{"formula": "hydroxylated monoclinic HfO2(001), with 7.6 bridging OH per nm²", "case": "C atom (bonded to 3 H and O) of intact adsorbed MeOH, coverage 0.95 per nm²", "xc": "r2SCAN ΔSCF on r2SCAN+rVV10 geometries", "remark": "its lab check passed, but had no case like this", "EB(C 1s) (adsorbate-free surface E_vac = 0, calibrated to one experimental line) [eV]": 292.15}
{"formula": "β-Si3N4(0001) slab terminated by 6.0 NH2 and 6.0 NH per square nanometer of surface", "case": "C atom (in C2CoNO3; bonded to O and Co; one of 2 alike) of the adsorbed product of the step Co(CO)3(NO) → Co(CO)2(NO)* + CO, adsorbate coverage of 0.67 per nm²", "xc": "r2SCAN ΔSCF on r2SCAN+rVV10 geometries", "remark": "its lab check passed, but had no case like this; the product may have lower forms; less sure, as electrons probably drifted into a level that the hole pulls down", "EB(C 1s) (adsorbate-free surface E_vac = 0, calibrated to one experimental line) [eV]": 290.92}
{"formula": "dried amorphous SiO2, with strained, exposed Si and 1.4 free OH per nm²", "case": "C atom (bonded to 2 H and 2 C; C-C 1.52 to 1.54 Å) of intact adsorbed (benzene)(1,3-cyclohexadiene)ruthenium, coverage 0.69 per nm²", "xc": "HSE06 ΔSCF on r2SCAN+rVV10 geometries", "remark": "its lab check passed, but had no case like this; one small patch, and a learned potential made the glass; the surface is metastable, as it has a lower form", "EB(C 1s) (adsorbate-free surface E_vac = 0, calibrated to one experimental line) [eV]": 290.87}
{"formula": "Ir(111), with a quarter layer of O in fcc hollows (2×2)", "case": "C atom (bonded to 3 H and C; one of 3 alike) of intact adsorbed tBuOH, coverage 0.98 per nm²", "xc": "PBEsol ΔSCF on r2SCAN+rVV10 geometries", "remark": "its lab check passed, but had no case like this; the hole is probably overscreened in this small cell", "C 1s core-level binding energy relative to EF (calibrated against one experimental peak) [eV]": 284.40}
{"formula": "bare, unpassivated (0001) surface of the α polymorph of Al2O3", "case": "C atom (bonded to 3 H and C; one of 2 alike) of intact adsorbed HNEt2, adsorbate coverage of 0.73 per nm²", "xc": "HSE06 ΔSCF on r2SCAN+rVV10 geometries", "EB(C 1s) (adsorbate-free surface E_vac = 0, calibrated to one experimental line) [eV]": 290.24}
{"formula": "bare Ru(0001) slab", "case": "C atom (bonded to N and 3 C; one of 2 alike) of intact adsorbed SiH2(NHtBu)2, adsorbate coverage of 0.63 per nm²", "xc": "r2SCAN ΔSCF on r2SCAN+rVV10 geometries", "remark": "its lab check passed, but had no case like this; at best metastable, as a reacted form is lower", "C 1s core-level binding energy relative to EF (calibrated against one experimental peak) [eV]": 285.83}